Simulation summary

Formula & Symmetry & System & Functional & Remark & Result \\
\hline
Ge1 O8 Zr3 & I-42m, tetragonal & substitutional Fe impurity at the Ge site, substitution level 1/4 & AM05 & - & M_tot per cell 4 μ_B; largest single-site spin moment (m_max) 3.089 μ_B \\
Al1 Ga1 Se1 Te1 & P3m1, trigonal & neutral Se antisite on the Ga site (next to 1 Al and 3 Te), 48-atom supercell & rVV10 & doubtful: the moment doesn't fit the electron count, so bands are partly filled on this k-mesh & M_tot per cell 0.599 μ_B; largest single-site spin moment (m_max) 0.126 μ_B \\
Al1 Ga1 In6 N8 & Pm, monoclinic & neutral N vacancy (site 6 of 8), 32-atom supercell & vdW-DF2 & doubtful & M_tot per cell 0.135 μ_B; largest single-site spin moment (m_max) 0.009 μ_B \\
Ca1 Cu1 O4 Pt1 & Imma, orthorhombic & substitutional Ag impurity at the Cu site, substitution level 1/4 & PBEsol+SOC & doubtful: the moment doesn't fit the electron count, so bands are partly filled on this k-mesh & M_tot per cell 2.642 μ_B; largest single-site spin moment (m_max) 0.483 μ_B; magnitude of the largest atomic orbital magnetic moment 0.030 μ_B \\
As2 Co1 La1 & C2/m, monoclinic & substitutional Cu impurity at the Co site, substitution level 1/8 & GGA-PBEsol & doubtful & M_tot per cell 3.584 μ_B \\
Mn1 Sb4 Se7 & C2/m, monoclinic & neutral Sb vacancy (7-fold site), 36-atom supercell & TM & not the ground state & M_tot per cell 12.01 μ_B; largest single-site spin moment (m_max) 4.054 μ_B \\
Ca2 Cu1 F8 Sr1 & P-1, triclinic & neutral H interstitial, 36-atom supercell & DD-r2SCANH & - & M_tot per cell 2 μ_B; largest single-site spin moment (m_max) 0.898 μ_B \\
La3 Mn2 O14 Sb3 & R-3m, rhombohedral & substitutional Cu impurity at the Mn site (8-fold site), substitution level 1/4 & GGA-PBEsol & - & M_tot per cell 14 μ_B; largest single-site spin moment (m_max) 4.081 μ_B \\
Cs4 Cu1 K1 O2 Se1 & P4/mmm, tetragonal & substitutional I impurity at the Se site, substitution level 1/4 & GGA-PBEsol & doubtful: the moment doesn't fit the electron count, so bands are partly filled on this k-mesh & M_tot per cell 0.750 μ_B; largest single-site spin moment (m_max) 0.011 μ_B \\
O7 V1 Y3 & C2221, orthorhombic & neutral O vacancy (site 1 of 5), 44-atom supercell & GGA-PBEsol & - & M_tot per cell 2 μ_B; largest single-site spin moment (m_max) 0.478 μ_B \\
Cs2 Cu2 S1 Se1 & Amm2, orthorhombic & neutral Cu antisite on the S site, 36-atom supercell & GGA-PBEsol & - & M_tot per cell 1 μ_B; largest single-site spin moment (m_max) 0.105 μ_B \\
Ga3 N6 Sc2 Y1 & C2/m, monoclinic & neutral Ga vacancy (site 1 of 2), 36-atom supercell & HSE06 hybrid DFT & doubtful & M_tot per cell 3 μ_B \\
brownmillerite Sr2In2O5 & Ima2 & K substituting for Sr, 12.5% K & GGA-PBEsol & doubtful: the moment doesn't fit the electron count, so bands are partly filled on this k-mesh & M_tot per cell 0.667 μ_B; largest single-site spin moment (m_max) 0.094 μ_B \\
Ruddlesden-Popper strontium orthotitanate & - & substitutional Ce impurity at the Sr site, substitution level 1/10 & HSE06 hybrid DFT & doubtful & M_tot per cell 1.5 μ_B; largest single-site spin moment (m_max) 0.961 μ_B \\
Cs4 O4 Rh1 & C2/m, monoclinic & substitutional P impurity at the O site, substitution level 1/16 & r2SCAN meta-GGA & - & M_tot per cell 9 μ_B; largest single-site spin moment (m_max) 1.464 μ_B \\
Cd1 Te3 Zn2 & Cmc21, orthorhombic & substitutional Bi impurity at the Te site (next to 1 Cd and 3 Zn), substitution level 1/18 & r2SCAN+D3(BJ) & doubtful & M_tot per cell 0.500 μ_B; largest single-site spin moment (m_max) 0.100 μ_B \\
gamma-indium monoselenide & - & substitutional Ta impurity at the In site (site 2 of 2), substitution level 1/14 & rVV10 & - & M_tot per cell 2 μ_B; largest single-site spin moment (m_max) 0.895 μ_B \\
At1 Cs1 Mn1 O6 & P312, trigonal & neutral Li interstitial, 27-atom supercell & SOGGA & - & M_tot per cell 7.999 μ_B; largest single-site spin moment (m_max) 2.423 μ_B \\
Ni3 Ru5 & P3m1, trigonal & substitutional Cu impurity at the Ru site (site 2 of 5), 5% Cu doping & r2SCAN-L & doubtful & M_tot per cell 2.741 μ_B \\
Br12 Co1 Sc7 & R-3, rhombohedral & substitutional Se impurity at the Br site (site 1 of 2), 8.33% Se doping & BEEF-vdW & - & M_tot per cell 1.001 μ_B; largest single-site spin moment (m_max) 0.144 μ_B \\
Ba4 Ni1 O8 Sb1 & Cmmm, orthorhombic & neutral interstitial Ba, 28-atom supercell & LDA+U & - & M_tot per cell 4 μ_B; largest single-site spin moment (m_max) 1.673 μ_B \\
Br6 Cs2 Po1 & Fm-3m, cubic & substitutional In impurity at the Po site, substitution level 1/4 & GGA-PBEsol & doubtful: the moment doesn't fit the electron count, so bands are partly filled on this k-mesh & M_tot per cell 0.520 μ_B; largest single-site spin moment (m_max) 0.051 μ_B \\
K4Ag2SbBi & Amm2 & neutral Sb vacancy, 32-atom cell & r2SCAN+D3(BJ) & doubtful: the moment doesn't fit the electron count, so bands are partly filled on this k-mesh & M_tot per cell 0.503 μ_B; largest single-site spin moment (m_max) 0.019 μ_B \\
RbO3I & R3m & Ba substituting for Rb, 14.3% Ba & PBE0 & doubtful & M_tot per cell 0.500 μ_B; largest single-site spin moment (m_max) 0.063 μ_B \\
ZrMo3S5Te3 & P3m1 & neutral Te-on-S antisite (site 2 of 5), 36-atom cell & rVV10 & doubtful & M_tot per cell 1.886 μ_B \\
antifluorite magnesium germanide & - & substitutional Nb impurity at the Mg site, substitution level 1/32 & GGA-PBEsol & doubtful: the moment doesn't fit the electron count, so bands are partly filled on this k-mesh & M_tot per cell 1.296 μ_B; largest single-site spin moment (m_max) 0.538 μ_B \\
Cs2 Li1 Mn1 O4 & Cmc21, orthorhombic & substitutional N impurity at the O site (site 2 of 3), substitution level 1/16 & r2SCAN meta-GGA & - & M_tot per cell 7 μ_B; largest single-site spin moment (m_max) 1.546 μ_B \\
Li2 O6 Si1 Te1 & R3, rhombohedral & neutral Si vacancy, 70-atom supercell & r2SCAN meta-GGA & - & M_tot per cell 4 μ_B; largest single-site spin moment (m_max) 0.652 μ_B \\
post-perovskite magnesium metagermanate & Cmcm, orthorhombic & substitutional vanadium impurity at the Ge site, substitution level 1/6 & r2SCAN meta-GGA & - & M_tot per cell 1 μ_B; largest single-site spin moment (m_max) 0.859 μ_B \\
Al4 As7 Ga1 In2 & R3m, rhombohedral & neutral In vacancy (site 1 of 2), 42-atom supercell & GGA-PBEsol & doubtful: it relaxed to a cell whose proportions differ from the given one's by over 8% & M_tot per cell 0.755 μ_B; largest single-site spin moment (m_max) 0.147 μ_B \\
Cd6SSe2Te3 & C222 & Sb substituting for Se, 1 in 4 & HSE06 hybrid DFT & doubtful & M_tot per cell 1 μ_B \\
Cs2Ca2PAs & P4mm & Ag substituting for Ca, 1 in 8 & optB88-vdW & - & M_tot per cell 0.945 μ_B; largest single-site spin moment (m_max) 0.071 μ_B \\